Computed values

When KAg$_2$TlSe$_2$ in No. 164 is calculated with GAM (remark: doubtful: the gap is so narrow that the bands may be inverted), the conduction-band effective mass is 0.05 m_0.

We ran r²SCAN on La$_4$PtO$_8$ in No. 65 (same cell size and shape as La$_4$NiO$_8$) and found that its conduction-band effective mass is 0.57 m_0.

We ran HSE06+D3 on MgSn$_2$O$_3$ in No. 12 (under biaxial strain of -3% in the (001) plane, other dimensions fixed) and found that its conduction-band effective mass is 0.60 m_0.

When Pb$_3$ZnSe$_4$ in No. 166 is calculated with r²SCAN, the conduction-band effective mass is 0.22 m_0.

When BaHSeI in P63mc is calculated with LAK, the conduction-band effective mass is 0.71 m_0.

We ran r2SCAN+D3(BJ) on C$_2$N$_2$S in No. 61 (under biaxial strain of +3% in the (100) plane, other dimensions fixed) and found that its conduction-band effective mass is 1.77 m_0.

We ran r²SCAN on Y2C3N6 in C2/m and found that its conduction-band effective mass is 0.80 m_0.

When C$_2$As$_2$F$_{12}$N$_2$Te$_4$ in No. 14 (at 1 GPa) is calculated with rVV10, the conduction-band effective mass is 1.46 m_0.

We ran PBEsol on HgAs2 in Pna21 and found that its conduction-band effective mass is 0.09 m_0.

We ran revTPSS on Sc$_2$Hg$_3$Sb$_4$ in No. 215 (under uniaxial strain of +3.6% in the [110] direction, other dimensions fixed) (remark: doubtful: the gap is so narrow that the bands may be inverted) and found that its conduction-band effective mass is 0.08 m_0.

We ran optB88-vdW on ordered Ge$_{0.75}$Sn$_{0.25}$Se$_{0.25}$Te$_{0.75}$ in No. 160 and found that its conduction-band effective mass is 0.26 m_0.

We ran r2SCAN+D4 on tetraphosphorus nonasulfide in No. 14 (uniaxially strained by +2% along [100]) (remark: doubtful) and found that its conduction-band effective mass is 1.79 m_0.